Computed values

formula & space group & functional & hole mass (harmonic mean over directions) [m_e] \\
\hline
ordered WS0.5Se1.5 & #156 & RPBE & 0.748 \\